DFT results

Compound, Space group, Method, Average plasma frequency ωp [eV]
Ni4As3Te2, R3m, "r2SCAN, from the Fermi surface", 4.30